DFT results

compound & space group & theory & result \\
\hline
Hf6FeGa2 & #189 & r²SCAN & net magnetic moment μ 0.00 Bohr magnetons per atom \\
LiSbF6 & Fm-3m & r2SCAN+rVV10 & G-modulus 21 GPa; Young's modulus 54 GPa \\
Al31BSb16P16 & #5 & HSEsol & theoretical energy gap 1.66 eV \\
Gd3CuO6 & #2 & HSE06 & theoretical direct gap E_g^dir 2.53 eV \\
BaMg5Sb4 & P-3m1 & r2SCAN+rVV10 & mass density 4.27 g/cc; decomposition energy (negative if stable) 12 meV per atom; cohesive energy of the solid 2.96 eV atom⁻¹ \\
Ca7BeGe16O40 & #8 & r2SCANh & enthalpy of formation -2.25 eV atom⁻¹ \\
Lu2Ge2O7 & #12 & LDA & net magnetic moment μ 0.00 Bohr magnetons per atom \\
Ti2Si2O7 & C2/m & r2SCAN+rVV10 & atomic volume 11.0 Å3/atom \\